{"compound": "H3PO4-mediated aqueous Si–N bond hydrolysis in the Si(OSiH3)2(NH2)-NHSiH3 cluster model of SiO_xN_y", "system": "3 additional explicit water molecules, 1 M etchant, associative mechanism", "method": "ωB97M-V/SMD//B3LYP-D4", "remark": "this method missed its lab check", "free energy of the product complex with respect to the isolated reactants at 25 °C [kJ mol⁻¹]": -27.3}
{"compound": "reaction of the OH⁻ anion with Si(OH)3–GeH3 (model compound for SiGe) that cleaves the Si–Ge linkage in water", "system": "3 additional explicit water molecules, 1 M etchant, associative mechanism", "method": "ωB97M-V/SMD//B3LYP-D4", "remark": "this method missed its lab check", "free energy of the product complex with respect to the isolated reactants at 25 °C [kJ mol⁻¹]": -106.1}
{"compound": "SiF3-OSi(NH2)3 + OH⁻ reaction in water (Si–O cleavage, silicon oxynitride cluster model)", "system": "3 additional explicit water molecules, 1 M etchant, associative mechanism", "method": "PBE0-D3(BJ)/SMD//B3LYP-D4", "remark": "this method missed its lab check", "free energy of the product complex with respect to the isolated reactants at 25 °C [kJ mol⁻¹]": -57.4}
{"compound": "Si-O scission by HF2⁻(aq) in Si(OH)3-OZr(OH)3 (Zr silicate cluster)", "system": "3 additional explicit water molecules, 1 M etchant, associative mechanism", "method": "ωB97M-V/SMD//B3LYP-D4", "remark": "this method missed its lab check; includes the metal's uptake of water; the metal may hold too few waters; forms with a further bridge, which can be much lower, were left out", "free energy of the product complex with respect to the isolated reactants at 25 °C [kJ mol⁻¹]": -39.5}
{"compound": "Al–Sb bond cleavage in Al(OH)2(H2O)-SbH2 (a cluster model of AlSb) by HBr in aqueous solution", "system": "3 extra explicit H2O, [preassociated etchant] = 1 M, via initial coordination of the entering group to the metal", "method": "ωB97M-V/C-PCM//B3LYP-D4", "remark": "this method missed its lab check; includes the metal's uptake of water; the metal may hold too few waters", "free energy of the product complex with respect to the isolated reactants at 25 °C [kJ mol⁻¹]": -72.1}
{"compound": "Si-H bond cleavage in Si(OSiH3)3-H (cluster model of Si native oxide) by aqueous H2F3⁻", "system": "3 additional explicit water molecules, 1 M etchant, associative mechanism", "method": "PBE0-D3(BJ)/SMD//B3LYP-D4", "remark": "this method missed its lab check", "free energy of the product complex with respect to the isolated reactants at 25 °C [kJ mol⁻¹]": -58.6}
{"compound": "H3PO4-facilitated rupture of the Si–N linkage Si(OH)2-NH by H2O in a cyclic Si(OH)2NH(SiH2NH)3 cluster model of silicon nitride under aqueous conditions", "system": "3 additional explicit water molecules, 1 M etchant, associative mechanism", "method": "ωB97M-V/SMD//B3LYP-D4", "remark": "this method missed its lab check", "free energy of the product complex with respect to the isolated reactants at 25 °C [kJ mol⁻¹]": -17.3}
{"compound": "the aqueous cleavage of the Si-Ge bond of SiH(GeH3)F-GeH3 (a cluster model of SiGe) by HF2⁻", "system": "3 further explicit waters, etchant at 1 mol/L, associative path", "method": "ωB97M-V/SMD//B3LYP-D4", "remark": "this method missed its lab check", "free energy of the product complex with respect to the isolated reactants at 25 °C [kJ mol⁻¹]": -99.1}